With HSE06, we obtain for an Y dopant on an In site in zinc-blende InP (space group No. 216) a distance from the Y atom to its nearest neighbour, P (charge 0) of 2.64 Å and a displacement of the Y atom from the lattice site (charge 0) of 0.13 Å.